Calculated properties

formula  system  functional  remark  result
nitrided SiO2 on the polar faces of 4H-SiC  C atom (bonded to 1 H at 1.10 Å and 3 Si at 1.92 to 2.15 Å; 2.2 Å from the defect's centre; 0.9 Å into the amorphous SiO2 from the interface at the Si face (0001) of 4H-SiC) at an O vacancy (charge +2; 2.0 Å into the amorphous SiO2 from the interface at the Si face (0001) of 4H-SiC) in a stack  PBEsol ΔSCF on HSE06 geometries  atoms' shifts narrowly missed their lab check; one small model of the interface; atoms move off their sites; includes this model's interface dipole  C 1s binding energy minus its average over interior sites of the 4H-SiC without the defect 1.24 eV; C 1s ΔBE (initial-state part, ref. mean BE inside 4H-SiC without the defect) 1.36 eV; C 1s binding energy shift due to final-state effects, relative to the average inside the 4H-SiC with the defect absent -0.12 eV
amorphous HfO2 with a surface OH density of 6.7 nm⁻²  C atom (bonded to H, N and 2 C; one of 2 alike) of intact adsorbed SiH3(NiPr2), coverage 0.84 per nm²  r2SCAN ΔSCF on r2SCAN+rVV10 geometries  not checked against measurements; one small patch, and a learned potential made the glass  core-level C 1s binding-energy shift (relative to C bonded to H, N and 2 C in gaseous SiH3(NiPr2)) -0.85 eV; initial-state part of the C 1s shift (relative to C bonded to H, N and 2 C in gaseous SiH3(NiPr2)) 0.24 eV; final-state (screening) part of the C 1s shift (relative to C bonded to H, N and 2 C in gaseous SiH3(NiPr2)) -1.09 eV
hydroxylated (0001) surface of α-Al2O3 with a bridging OH density of 15.3 nm⁻²  C atom (bonded to 3 H and Al; one of 3 alike) of intact adsorbed AlMe3, coverage 0.73 per nm²  HSE06 ΔSCF on r2SCAN+rVV10 geometries  not checked against measurements  C 1s XPS chemical shift vs. gas-phase Al(CH3)3 (its C bonded to 3 H and Al) -1.84 eV
amorphous SiO2 with 4.1 Si-CH3 per nm²  C atom (in a molecule with no bond to the surface; bonded to H and 2 C; one of 5 alike) of intact adsorbed PhSH, coverage 0.69 per nm²  PBEsol ΔSCF on r2SCAN+rVV10 geometries  not checked against measurements; one small patch, and a learned potential made the glass  core-level C 1s binding-energy shift (relative to C bonded to H and 2 C in gaseous PhSH, 1.39 and 1.40 Å from its heavy neighbours) -1.18 eV